DFT results

At the RPBE level, the (0001) In1 Ni1 O6 Rh2 surface (#146) (slab: large) shows an oxygen adsorption energy calculated with the RPBE functional of 2.67 eV, a RPBE-calculated adsorption energy E_ads for OOH of 3.63 eV and an E_ads(O) − E_ads(OOH) (RPBE) of -0.96 eV. At the RPBE level, the (100) In1 Na2 Pd2 surface (#71) (remark: relaxed again to a volume 12% larger than its try's) shows an oxygen adsorption energy calculated with the RPBE functional of 0.76 eV, a RPBE-calculated adsorption energy E_ads for CO of -1.11 eV and an E_ads(O) − E_ads(CO) (RPBE) of 1.87 eV. According to RPBE, the (001) La1 Pd5 Si1 surface (#123) has an oxygen adsorption energy calculated with the RPBE functional of -1.09 eV, a RPBE-calculated adsorption energy E_ads for CO of -1.09 eV and an E_ads(O) − E_ads(CO) (RPBE) of 0.00 eV. At the RPBE level, the (0001) La2 Pt6 Si1 surface (#166) (remark: relaxed again to a volume 9% larger than its try's) shows an oxygen adsorption energy calculated with the RPBE functional of 1.38 eV, a RPBE-calculated adsorption energy E_ads for CO of -0.60 eV and an E_ads(O) − E_ads(CO) (RPBE) of 1.98 eV. At the RPBE level, the (001) Ga1 Ge2 Nb2 Si1 surface (#51) (slab: large) shows an oxygen adsorption energy calculated with the RPBE functional of 0.38 eV. At the RPBE level, the (100) N1 Ni3 Pt1 surface (#221) shows an oxygen adsorption energy calculated with the RPBE functional of 0.92 eV, a RPBE-calculated adsorption energy E_ads for CO of -1.64 eV and an E_ads(O) − E_ads(CO) (RPBE) of 2.56 eV. At the RPBE level, Co1 P1 W1 (#62) (slab: large) (remark: −1.20 eV on another face) shows an oxygen adsorption energy calculated with the RPBE functional of -0.95 eV. At the RPBE level, the (001) Cs1 O6 Rh3 surface (#8) shows an oxygen adsorption energy calculated with the RPBE functional of 3.25 eV, a RPBE-calculated adsorption energy E_ads for OOH of 4.02 eV and an E_ads(O) − E_ads(OOH) (RPBE) of -0.76 eV. At the RPBE level, the (0001) Ag1 O3 Rh1 surface (#148) (remark: relaxed again into space group C2/m, with a volume 12% larger than its try's) shows an oxygen adsorption energy calculated with the RPBE functional of 3.40 eV, a chlorine adsorption energy calculated with the RPBE functional of 0.54 eV and a ΔE_O* − ΔE_Cl* (RPBE) of 2.86 eV. At the RPBE level, the (110) Au2 Y1 surface (#139) shows an oxygen adsorption energy calculated with the RPBE functional of 0.46 eV, a RPBE-calculated adsorption energy E_ads for CO of -0.47 eV and an E_ads(O) − E_ads(CO) (RPBE) of 0.92 eV. According to RPBE, the (112) surface of Mn2Co2Ni2SnGe (Pmmm) has an oxygen adsorption energy calculated with the RPBE functional of -0.14 eV, a carbon adsorption energy calculated with the RPBE functional of 1.87 eV and a ΔE_C* − ΔE_O* (RPBE) of 2.02 eV. At the RPBE level, the (110) Fe13 Si3 surface (#221) shows an oxygen adsorption energy calculated with the RPBE functional of -0.70 eV, a carbon adsorption energy calculated with the RPBE functional of 1.31 eV and a ΔE_C* − ΔE_O* (RPBE) of 2.01 eV. According to RPBE, the (001) Ag1 Au11 Cu10 Pd2 surface (#123) (slab: large) has an oxygen adsorption energy calculated with the RPBE functional of 2.73 eV, a RPBE-calculated adsorption energy E_ads for OOH of 4.28 eV and an E_ads(O) − E_ads(OOH) (RPBE) of -1.55 eV. According to RPBE, the (101) Ni1 Pr1 Sb2 surface (#129) has an oxygen adsorption energy calculated with the RPBE functional of -0.79 eV. According to RPBE, the (01-11) Au2 Cd3 surface (#164) (remark: relaxed again to a volume 8% larger than its try's) has an oxygen adsorption energy calculated with the RPBE functional of 1.67 eV, a RPBE-calculated adsorption energy E_ads for OOH of 4.01 eV and an E_ads(O) − E_ads(OOH) (RPBE) of -2.34 eV. According to RPBE, the (0001) Ir3 Os3 Re1 surface (#176) has an oxygen adsorption energy calculated with the RPBE functional of -0.24 eV. According to RPBE, Zr5TaC6 (C2/m) (slab: large) has an oxygen adsorption energy calculated with the RPBE functional of 0.03 eV, a RPBE-calculated adsorption energy E_ads for OH of -0.08 eV and an E_ads(O) − E_ads(OH) (RPBE) of 0.11 eV.